Relaxed structures from a DFT study of W substituting for Ni at the Σ5 (210)[001] symmetric tilt grain boundary in CsCl-type NiAl

They can include metastable forms and reference structures, such as a clean host or a free molecule. Learned potentials proposed many of the starting structures, and made any amorphous part.

A slab (Al88Ni87W), relaxed in r2SCAN with the first 24 atoms held:
176
Lattice="5.7275 6.4036 0 -5.7275 6.4036 0 0 0 40.62" pbc="T T F"
Ni -2.148 4.039 18.481
Ni 0.717 4.04 18.481
Ni 3.581 4.039 18.481
Ni 0.717 10.443 18.481
Al -0.716 2.218 19.343
Al -3.579 8.622 19.343
Al -0.715 8.622 19.343
Al 2.149 8.622 19.343
Ni -5.011 6.712 19.749
Ni -2.147 6.712 19.749
Ni 0.717 6.712 19.749
Ni 3.58 6.712 19.749
Al -2.148 4.391 20.841
Al 0.717 4.391 20.841
Al 3.581 4.391 20.841
Al 0.717 10.795 20.841
Ni -3.579 6.17 21.699
Ni -0.716 6.17 21.699
Ni 2.149 6.17 21.699
Ni 5.013 6.17 21.699
Al 0.717 1.718 21.979
Al -2.147 8.121 21.979
Al 0.717 8.121 21.979
Al 3.58 8.121 21.979
Al -3.705 8.377 6.395
Al -0.594 8.379 6.393
Al -0.768 1.936 6.456
Al 2.196 8.341 6.456
Ni -2.147 6.64 7.142
Ni 3.576 6.547 7.201
Ni -5.011 6.622 7.17
Ni 0.71 6.623 7.171
Al 2.007 4.737 7.545
Al -0.58 11.141 7.544
Al -3.536 4.721 7.564
Al -0.764 4.719 7.563
W -2.149 9.278 8.175
Ni -2.15 2.814 8.302
Ni 0.611 2.804 8.313
Ni 0.816 9.21 8.313
Al -0.722 0.833 9.025
Al 2.149 7.238 9.026
Al -3.598 7.255 9.008
Al -0.701 7.257 9.01
Ni -2.149 5.312 9.636
Ni 0.651 5.316 9.617
Ni 3.577 5.322 9.625
Ni 0.777 11.718 9.617
Al -0.741 3.383 10.269
Al 2.096 3.418 10.264
Al -0.668 9.822 10.265
Al 2.17 9.787 10.269
Ni 0.705 1.467 10.943
Ni 3.579 7.828 10.935
Ni -2.15 7.92 10.879
Ni 0.725 7.869 10.945
Al 2.135 5.938 11.552
Al 5.022 5.939 11.552
Al -3.566 5.965 11.56
Al -0.733 5.965 11.56
Ni -2.149 4.027 12.186
Ni 0.696 4.038 12.177
Ni 3.578 4.033 12.189
Ni 0.734 10.441 12.177
Al -0.723 2.104 12.846
Al -3.581 8.518 12.834
Al -0.717 8.518 12.833
Al 2.153 8.507 12.847
Ni -5.012 6.586 13.488
Ni -2.148 6.607 13.485
Ni 0.715 6.587 13.489
Ni 3.579 6.57 13.485
Al -3.573 4.672 14.113
Al -0.723 4.672 14.113
Al 2.14 4.662 14.109
Al -0.709 11.065 14.109
Ni -2.147 2.737 14.765
Ni 0.714 2.731 14.753
Ni -2.148 9.136 14.758
Ni 0.718 9.135 14.752
Al -0.717 0.829 15.412
Al -3.58 7.235 15.411
Al -0.715 7.235 15.411
Al 2.149 7.233 15.412
Ni 0.714 5.322 16.04
Ni 3.58 5.316 16.032
Ni 0.72 11.724 16.041
Ni -2.148 5.322 16.055
Al -0.713 3.39 16.642
Al 2.147 3.389 16.641
Al -0.714 9.792 16.641
Al 2.146 9.793 16.642
Ni 3.58 7.908 17.349
Ni 0.717 1.503 17.354
Ni -2.147 7.904 17.351
Ni 0.716 7.906 17.354
Al -3.581 5.963 17.977
Al -0.714 5.963 17.977
Al 2.15 5.963 17.971
Al 5.011 5.963 17.972
Ni -0.714 3.609 22.731
Ni 2.15 3.609 22.73
Ni -0.715 10.013 22.729
Ni 2.148 10.013 22.731
Al -2.147 5.534 23.484
Al 0.717 5.535 23.483
Al 3.581 5.535 23.484
Al 0.717 11.938 23.484
Ni -0.716 1.115 24.012
Ni -3.579 7.518 24.012
Ni -0.716 7.518 24.012
Ni 2.148 7.518 24.012
Al -2.148 2.99 24.673
Al 0.717 2.99 24.673
Al -2.147 9.394 24.673
Al 0.716 9.393 24.673
Ni -3.58 4.888 25.364
Ni -0.716 4.888 25.364
Ni 2.148 4.888 25.365
Ni -0.716 11.292 25.365
Al -5.012 6.831 25.957
Al -2.148 6.831 25.957
Al 0.715 6.831 25.957
Al 3.579 6.831 25.958
Ni -0.717 2.334 26.586
Ni -3.58 8.737 26.586
Ni -0.716 8.737 26.587
Ni 2.147 8.737 26.587
Al -2.149 4.257 27.269
Al 0.715 4.257 27.27
Al 3.579 4.257 27.27
Al 0.715 10.66 27.27
Ni -3.581 6.195 27.888
Ni -0.717 6.195 27.888
Ni 2.146 6.194 27.889
Ni 5.01 6.195 27.889
Al 0.715 1.71 28.522
Al -2.149 8.113 28.522
Al 0.715 8.113 28.522
Al 3.578 8.114 28.522
Ni -0.718 3.62 29.192
Ni 2.146 3.62 29.192
Ni -0.718 10.023 29.192
Ni 2.146 10.023 29.192
Al -2.15 5.548 29.806
Al 0.714 5.548 29.806
Al 3.578 5.548 29.806
Al 0.714 11.951 29.806
Ni -0.718 1.062 30.435
Ni -3.582 7.466 30.435
Ni -0.718 7.466 30.435
Ni 2.146 7.465 30.435
Al -2.151 2.989 31.122
Al 0.713 2.989 31.122
Al -2.151 9.392 31.122
Al 0.713 9.392 31.122
Ni -3.583 4.915 31.705
Ni -0.719 4.915 31.705
Ni 2.145 4.915 31.705
Ni -0.719 11.319 31.705
Al -5.014 6.877 32.377
Al -2.15 6.877 32.378
Al 0.713 6.877 32.377
Al 3.577 6.877 32.378
Ni -0.719 2.389 32.995
Ni -3.582 8.793 32.995
Ni -0.719 8.793 32.995
Ni 2.145 8.793 32.995
Al -2.151 4.276 33.717
Al 0.713 4.276 33.717
Al 3.577 4.276 33.717
Al 0.713 10.679 33.717
Ni -3.583 6.189 34.12
Ni -0.719 6.189 34.12
Ni 2.145 6.189 34.12
Ni 5.009 6.189 34.12

A slab (Al88Ni87W), relaxed in r2SCAN with the first 24 atoms held:
176
Lattice="5.7275 6.4036 0 -5.7275 6.4036 0 0 0 40.62" pbc="T T F"
Ni -2.148 4.039 18.481
Ni 0.717 4.04 18.481
Ni 3.581 4.039 18.481
Ni 0.717 10.443 18.481
Al -0.716 2.218 19.343
Al -3.579 8.622 19.343
Al -0.715 8.622 19.343
Al 2.149 8.622 19.343
Ni -5.011 6.712 19.749
Ni -2.147 6.712 19.749
Ni 0.717 6.712 19.749
Ni 3.58 6.712 19.749
Al -2.148 4.391 20.841
Al 0.717 4.391 20.841
Al 3.581 4.391 20.841
Al 0.717 10.795 20.841
Ni -3.579 6.17 21.699
Ni -0.716 6.17 21.699
Ni 2.149 6.17 21.699
Ni 5.013 6.17 21.699
Al 0.717 1.718 21.979
Al -2.147 8.121 21.979
Al 0.717 8.121 21.979
Al 3.58 8.121 21.979
Al -0.721 1.964 6.5
Al -3.585 8.367 6.5
Al -0.722 8.367 6.5
Al 2.143 8.367 6.5
Ni -5.017 6.615 7.21
Ni -2.154 6.615 7.21
Ni 0.711 6.615 7.21
Ni 3.575 6.615 7.211
Al -3.585 4.706 7.621
Al -0.721 4.706 7.621
Al 2.143 4.707 7.621
Al -0.722 11.11 7.621
Ni -2.153 2.813 8.292
Ni 0.711 2.813 8.292
Ni -2.154 9.217 8.292
Ni 0.71 9.217 8.291
Al -0.72 0.846 9.043
Al -3.584 7.25 9.043
Al -0.721 7.25 9.043
Al 2.143 7.25 9.043
Ni -2.152 5.289 9.628
Ni 0.712 5.289 9.628
Ni 3.576 5.289 9.628
Ni 0.712 11.693 9.628
Al -0.719 3.384 10.253
Al 2.144 3.384 10.253
Al -0.72 9.788 10.253
Al 2.144 9.788 10.253
Ni 0.713 1.474 10.949
Ni -2.151 7.877 10.949
Ni 0.712 7.877 10.949
Ni 3.576 7.877 10.948
Al -3.582 5.946 11.555
Al -0.719 5.946 11.555
Al 2.145 5.946 11.555
Al 5.009 5.946 11.555
Ni -2.15 4.028 12.176
Ni 0.714 4.028 12.177
Ni 3.578 4.028 12.177
Ni 0.714 10.431 12.176
Al -0.718 2.104 12.848
Al -3.582 8.508 12.848
Al -0.718 8.508 12.848
Al 2.146 8.508 12.848
Ni -5.013 6.574 13.493
Ni -2.149 6.573 13.493
Ni 0.715 6.573 13.493
Ni 3.579 6.573 13.493
Al -3.581 4.657 14.11
Al -0.717 4.657 14.11
Al 2.147 4.657 14.11
Al -0.717 11.061 14.11
Ni -2.148 2.728 14.76
Ni 0.715 2.728 14.76
Ni -2.148 9.132 14.76
Ni 0.716 9.132 14.76
Al -0.716 0.827 15.415
Al -3.58 7.231 15.415
Al -0.716 7.231 15.415
Al 2.148 7.231 15.415
Ni -2.148 5.318 16.038
Ni 0.716 5.318 16.038
Ni 3.58 5.318 16.038
Ni 0.716 11.722 16.038
Al -0.716 3.387 16.644
Al 2.148 3.387 16.643
Al -0.716 9.791 16.643
Al 2.148 9.791 16.643
Ni 0.716 1.501 17.355
Ni -2.147 7.905 17.354
Ni 0.716 7.905 17.354
Ni 3.58 7.905 17.354
Al -3.579 5.962 17.974
Al -0.715 5.962 17.974
Al 2.148 5.962 17.973
Al 5.012 5.962 17.974
Ni -0.715 3.608 22.729
Ni 2.149 3.61 22.731
Ni -0.714 10.012 22.73
Ni 2.149 10.013 22.731
Al -2.147 5.534 23.485
Al 0.716 5.534 23.484
Al 3.582 5.535 23.484
Al 0.717 11.938 23.484
Ni -0.716 1.116 24.008
Ni -3.579 7.518 24.012
Ni -0.716 7.516 24.014
Ni 2.148 7.517 24.012
Al -2.148 2.991 24.672
Al 0.717 2.991 24.672
Al -2.148 9.393 24.671
Al 0.718 9.392 24.672
Ni -3.578 4.889 25.367
Ni -0.716 4.886 25.366
Ni 2.147 4.889 25.367
Ni -0.716 11.289 25.365
Al -5.014 6.833 25.953
Al -2.148 6.829 25.96
Al 0.716 6.829 25.961
Al 3.582 6.833 25.953
Ni -0.716 2.339 26.58
Ni -3.581 8.738 26.586
Ni -0.716 8.734 26.577
Ni 2.148 8.738 26.587
Al -2.149 4.255 27.278
Al 0.715 4.255 27.279
Al 3.579 4.252 27.267
Al 0.716 10.655 27.267
Ni -3.593 6.189 27.882
Ni -0.717 6.198 27.895
Ni 2.16 6.188 27.883
Ni 5.011 6.188 27.879
Al 0.704 1.716 28.514
Al -2.149 8.109 28.519
Al 0.715 8.109 28.519
Al 3.59 8.119 28.515
Ni -0.717 3.62 29.215
Ni 2.166 3.611 29.21
Ni -0.717 10.022 29.184
Ni 2.127 10.014 29.211
Al -2.159 5.542 29.795
Al 0.723 5.542 29.796
Al 3.595 5.547 29.809
Al 0.698 11.951 29.809
Ni -3.613 7.467 30.401
Ni -0.719 7.475 30.443
Ni 2.178 7.466 30.402
Ni -0.717 1.062 30.454
Al -2.165 2.996 31.138
Al 0.728 2.997 31.137
Al -2.13 9.394 31.145
Al 0.694 9.394 31.144
Ni -3.617 4.923 31.702
Ni -0.72 4.898 31.697
Ni 2.18 4.921 31.702
Ni -0.718 11.349 31.752
Al -2.203 6.827 32.285
Al 0.766 6.826 32.283
Al -5.004 6.923 32.412
Al 3.568 6.922 32.413
Ni -0.718 2.447 33.024
Ni 2.181 2.443 33.044
Ni 2.11 8.844 33.044
W -0.717 8.688 33.322
Al -2.16 4.325 33.733
Al 0.723 4.326 33.731
Al 3.541 4.424 33.819
Al 0.752 10.826 33.818
Ni -3.49 6.311 34.141
Ni -0.718 6.295 34.067
Ni 2.05 6.313 34.14
Ni 5.012 6.34 34.162

A slab (Al88Ni87W), relaxed in r2SCAN with the first 24 atoms held:
176
Lattice="5.7275 6.4036 0 -5.7275 6.4036 0 0 0 40.62" pbc="T T F"
Ni -2.148 4.039 18.481
Ni 0.717 4.04 18.481
Ni 3.581 4.039 18.481
Ni 0.717 10.443 18.481
Al -0.716 2.218 19.343
Al -3.579 8.622 19.343
Al -0.715 8.622 19.343
Al 2.149 8.622 19.343
Ni -5.011 6.712 19.749
Ni -2.147 6.712 19.749
Ni 0.717 6.712 19.749
Ni 3.58 6.712 19.749
Al -2.148 4.391 20.841
Al 0.717 4.391 20.841
Al 3.581 4.391 20.841
Al 0.717 10.795 20.841
Ni -3.579 6.17 21.699
Ni -0.716 6.17 21.699
Ni 2.149 6.17 21.699
Ni 5.013 6.17 21.699
Al 0.717 1.718 21.979
Al -2.147 8.121 21.979
Al 0.717 8.121 21.979
Al 3.58 8.121 21.979
Al -0.721 1.967 6.499
Al -3.585 8.37 6.499
Al -0.721 8.37 6.499
Al 2.143 8.37 6.499
Ni -5.017 6.618 7.209
Ni -2.153 6.618 7.209
Ni 0.711 6.618 7.209
Ni 3.575 6.618 7.209
Al -3.585 4.709 7.62
Al -0.721 4.709 7.62
Al 2.142 4.709 7.62
Al -0.721 11.113 7.62
Ni -2.153 2.816 8.291
Ni 0.71 2.816 8.291
Ni -2.154 9.22 8.291
Ni 0.71 9.22 8.291
Al -0.721 0.849 9.042
Al -3.584 7.252 9.042
Al -0.721 7.253 9.042
Al 2.143 7.253 9.042
Ni -2.152 5.292 9.627
Ni 0.712 5.292 9.627
Ni 3.576 5.292 9.627
Ni 0.712 11.695 9.627
Al -0.719 3.386 10.252
Al 2.144 3.387 10.252
Al -0.719 9.79 10.253
Al 2.144 9.79 10.252
Ni 0.713 1.476 10.948
Ni -2.151 7.879 10.948
Ni 0.712 7.879 10.948
Ni 3.576 7.879 10.948
Al -3.582 5.948 11.554
Al -0.719 5.948 11.554
Al 2.145 5.948 11.554
Al 5.009 5.948 11.554
Ni -2.15 4.03 12.176
Ni 0.714 4.03 12.176
Ni 3.578 4.03 12.176
Ni 0.714 10.433 12.176
Al -0.718 2.106 12.847
Al -3.582 8.509 12.847
Al -0.718 8.509 12.847
Al 2.146 8.509 12.847
Ni -5.013 6.575 13.492
Ni -2.149 6.575 13.492
Ni 0.715 6.575 13.492
Ni 3.578 6.575 13.492
Al -3.581 4.659 14.109
Al -0.717 4.658 14.109
Al 2.147 4.659 14.109
Al -0.717 11.062 14.109
Ni -2.148 2.729 14.76
Ni 0.715 2.729 14.76
Ni -2.148 9.133 14.76
Ni 0.715 9.133 14.76
Al -0.716 0.828 15.415
Al -3.58 7.232 15.414
Al -0.716 7.232 15.414
Al 2.147 7.232 15.414
Ni -2.148 5.319 16.038
Ni 0.715 5.319 16.038
Ni 3.58 5.319 16.038
Ni 0.716 11.722 16.038
Al -0.716 3.388 16.643
Al 2.148 3.388 16.643
Al -0.716 9.792 16.643
Al 2.148 9.791 16.643
Ni 0.716 1.502 17.354
Ni -2.148 7.905 17.354
Ni 0.716 7.905 17.354
Ni 3.58 7.905 17.354
Al -3.579 5.962 17.973
Al -0.716 5.962 17.974
Al 2.148 5.962 17.973
Al 5.012 5.962 17.974
Ni -0.715 3.612 22.735
Ni 2.148 3.61 22.728
Ni -0.714 10.013 22.731
Ni 2.15 10.013 22.729
Al -2.15 5.538 23.484
Al 0.719 5.538 23.484
Al 3.579 5.536 23.484
Al 0.718 11.939 23.484
Ni -0.716 1.113 24.018
Ni -3.581 7.52 24.012
Ni -0.716 7.519 24.006
Ni 2.149 7.52 24.012
Al -2.145 2.991 24.673
Al 0.714 2.991 24.673
Al -2.151 9.394 24.672
Al 0.719 9.394 24.672
Ni -3.579 4.889 25.367
Ni -0.716 4.897 25.359
Ni 2.147 4.89 25.367
Ni -0.716 11.289 25.358
Al -5.012 6.829 25.961
Al -2.149 6.837 25.959
Al 0.716 6.837 25.959
Al 3.578 6.829 25.961
Ni -0.717 2.331 26.592
Ni -3.591 8.739 26.583
Ni 2.157 8.739 26.584
Ni -0.717 8.756 26.582
Al -2.143 4.257 27.267
Al 0.709 4.257 27.267
Al 3.58 4.262 27.271
Al 0.713 10.665 27.271
Ni -3.582 6.192 27.903
Ni -0.717 6.189 27.879
Ni 2.147 6.192 27.904
Ni 5.01 6.19 27.891
Al 0.713 1.702 28.531
Al -2.141 8.122 28.499
Al 0.706 8.123 28.499
Al 3.579 8.106 28.53
Ni -0.717 3.59 29.201
Ni 2.14 3.62 29.171
Ni -0.718 10.049 29.222
Ni 2.152 10.023 29.171
Al -2.14 5.542 29.806
Al 0.705 5.542 29.806
Al 3.557 5.567 29.83
Al 0.734 11.97 29.83
Ni -3.531 7.492 30.423
Ni -0.718 7.475 30.401
Ni 2.095 7.493 30.424
Ni -0.719 1.079 30.482
Al -2.158 2.997 31.12
Al 0.721 2.997 31.12
Al -2.176 9.382 31.111
Al 0.74 9.382 31.11
Ni -3.54 4.92 31.74
Ni -0.718 4.91 31.713
Ni 2.103 4.919 31.739
W -0.718 11.362 31.967
Al -2.103 6.894 32.382
Al 0.665 6.893 32.381
Al -4.878 6.966 32.416
Al 3.441 6.965 32.42
Ni -0.718 2.367 32.976
Ni -3.547 8.808 33.011
Ni -0.717 8.844 33.047
Ni 2.11 8.807 33.012
Al -2.112 4.241 33.752
Al 0.675 4.241 33.752
Al 3.39 4.238 33.932
Al 0.9 10.637 33.934
Ni 5.014 6.134 34.074
Ni -3.445 6.206 34.177
Ni -0.72 6.175 34.154
Ni 2.004 6.209 34.179

A slab (Al88Ni87W), relaxed in r2SCAN with the first 24 atoms held:
176
Lattice="5.7275 6.4036 0 -5.7275 6.4036 0 0 0 40.62" pbc="T T F"
Ni -2.148 4.039 18.481
Ni 0.717 4.04 18.481
Ni 3.581 4.039 18.481
Ni 0.717 10.443 18.481
Al -0.716 2.218 19.343
Al -3.579 8.622 19.343
Al -0.715 8.622 19.343
Al 2.149 8.622 19.343
Ni -5.011 6.712 19.749
Ni -2.147 6.712 19.749
Ni 0.717 6.712 19.749
Ni 3.58 6.712 19.749
Al -2.148 4.391 20.841
Al 0.717 4.391 20.841
Al 3.581 4.391 20.841
Al 0.717 10.795 20.841
Ni -3.579 6.17 21.699
Ni -0.716 6.17 21.699
Ni 2.149 6.17 21.699
Ni 5.013 6.17 21.699
Al 0.717 1.718 21.979
Al -2.147 8.121 21.979
Al 0.717 8.121 21.979
Al 3.58 8.121 21.979
Al -3.686 8.534 6.433
Al -0.611 8.535 6.431
Al -0.76 1.994 6.502
Al 2.188 8.399 6.501
W -2.148 6.615 6.89
Ni -5.043 6.637 7.162
Ni 0.744 6.636 7.16
Ni 3.577 6.625 7.209
Al -3.629 4.669 7.608
Al -0.67 4.668 7.609
Al 2.15 4.733 7.653
Al -0.722 11.137 7.651
Ni 0.697 2.829 8.319
Ni -2.149 9.229 8.284
Ni 0.73 9.234 8.319
Ni -2.15 2.804 8.365
Al -0.713 0.847 9.04
Al -3.57 7.258 8.999
Al -0.729 7.258 9
Al 2.141 7.25 9.04
Ni -2.15 5.294 9.594
Ni 0.706 5.296 9.641
Ni 3.579 5.286 9.638
Ni 0.723 11.7 9.642
Al -0.713 3.392 10.275
Al 2.153 3.394 10.26
Al -0.723 9.797 10.26
Al 2.141 9.796 10.275
Ni 0.738 1.475 10.916
Ni -2.15 7.89 10.948
Ni 0.692 7.877 10.916
Ni 3.578 7.877 10.941
Al -3.575 5.955 11.55
Al -0.723 5.955 11.55
Al 2.144 5.956 11.557
Al 5.013 5.957 11.558
Ni -2.149 4.047 12.166
Ni 0.721 4.035 12.185
Ni 3.579 4.039 12.191
Ni 0.71 10.439 12.186
Al -0.713 2.109 12.838
Al -3.582 8.514 12.847
Al -0.714 8.514 12.846
Al 2.143 8.512 12.838
Ni -5.007 6.579 13.49
Ni -2.148 6.583 13.495
Ni 0.71 6.579 13.488
Ni 3.58 6.588 13.491
Al -3.576 4.662 14.109
Al -0.72 4.662 14.109
Al 2.147 4.668 14.115
Al -0.716 11.071 14.115
Ni -2.147 2.729 14.756
Ni 0.713 2.734 14.758
Ni -2.147 9.136 14.755
Ni 0.719 9.137 14.758
Al -0.715 0.831 15.413
Al -3.58 7.235 15.414
Al -0.715 7.234 15.414
Al 2.147 7.235 15.413
Ni -2.147 5.32 16.041
Ni 0.714 5.321 16.041
Ni 3.58 5.323 16.041
Ni 0.719 11.725 16.041
Al -0.717 3.388 16.642
Al 2.149 3.39 16.642
Al -0.715 9.794 16.642
Al 2.15 9.792 16.642
Ni 0.716 1.503 17.353
Ni -2.147 7.907 17.352
Ni 0.718 7.907 17.352
Ni 3.58 7.904 17.357
Al -3.579 5.963 17.975
Al -0.715 5.963 17.975
Al 2.148 5.963 17.974
Al 5.013 5.963 17.974
Ni -0.715 3.609 22.729
Ni 2.149 3.609 22.73
Ni -0.715 10.012 22.73
Ni 2.149 10.012 22.729
Al -2.147 5.534 23.484
Al 0.717 5.535 23.484
Al 3.581 5.535 23.484
Al 0.717 11.938 23.484
Ni -0.715 1.114 24.011
Ni -3.579 7.518 24.011
Ni -0.716 7.518 24.012
Ni 2.148 7.518 24.012
Al -2.147 2.989 24.673
Al 0.716 2.99 24.673
Al -2.147 9.393 24.673
Al 0.717 9.393 24.673
Ni -3.58 4.888 25.364
Ni -0.716 4.888 25.365
Ni 2.148 4.888 25.365
Ni -0.716 11.291 25.365
Al -5.012 6.831 25.957
Al -2.148 6.831 25.957
Al 0.715 6.831 25.957
Al 3.58 6.831 25.957
Ni -0.716 2.333 26.586
Ni -3.58 8.737 26.587
Ni -0.716 8.737 26.587
Ni 2.148 8.737 26.586
Al -2.148 4.256 27.27
Al 0.715 4.256 27.27
Al 3.579 4.256 27.27
Al 0.715 10.659 27.27
Ni -3.581 6.194 27.889
Ni -0.717 6.194 27.888
Ni 2.147 6.194 27.888
Ni 5.011 6.194 27.889
Al 0.715 1.709 28.522
Al -2.149 8.113 28.522
Al 0.715 8.113 28.522
Al 3.579 8.113 28.522
Ni -0.717 3.619 29.192
Ni 2.147 3.619 29.192
Ni -0.717 10.023 29.192
Ni 2.147 10.023 29.192
Al -2.149 5.547 29.806
Al 0.714 5.547 29.806
Al 3.578 5.547 29.806
Al 0.714 11.95 29.806
Ni -0.718 1.061 30.436
Ni -3.581 7.465 30.436
Ni -0.717 7.465 30.435
Ni 2.146 7.465 30.435
Al -2.15 2.988 31.122
Al 0.714 2.988 31.122
Al -2.15 9.391 31.122
Al 0.714 9.392 31.122
Ni -3.582 4.914 31.705
Ni -0.718 4.914 31.705
Ni 2.146 4.914 31.705
Ni -0.719 11.318 31.705
Al -5.014 6.876 32.378
Al -2.15 6.876 32.378
Al 0.714 6.876 32.378
Al 3.577 6.876 32.378
Ni -0.718 2.388 32.996
Ni -3.582 8.792 32.996
Ni -0.718 8.792 32.996
Ni 2.146 8.792 32.996
Al -2.15 4.275 33.718
Al 0.714 4.275 33.718
Al 3.578 4.275 33.718
Al 0.714 10.679 33.718
Ni -3.582 6.188 34.12
Ni -0.718 6.188 34.121
Ni 2.146 6.188 34.121
Ni 5.009 6.188 34.121
